Co9SmSi4 (I4/mcm, tetragonal) by r2SCAN+DMFT at 600 K with a fixed double counting, paramagnetic, from the conductivity under 0.5 eV -> plasma energy from the DMFT conductivity integrated up to 0.5 eV 4.20 eV
Heusler FeCo2Ge (Fm-3m, cubic) by r2SCAN+DMFT at 600 K with a fixed double counting, paramagnetic, from the conductivity under 0.5 eV -> plasma energy from the DMFT conductivity integrated up to 0.5 eV 3.63 eV
IrRuO4 (Cmmm, orthorhombic) by r2SCAN+DMFT at 600 K with no U on the anions, paramagnetic, from the conductivity under 0.5 eV -> plasma energy from the DMFT conductivity integrated up to 0.5 eV 3.83 eV
antiperovskite RhFe3N (Pm-3m, cubic) by r2SCAN+DMFT at 600 K with no U on the anions and a fixed double counting, paramagnetic, from the conductivity under 0.5 eV -> plasma energy from the DMFT conductivity integrated up to 0.5 eV 5.29 eV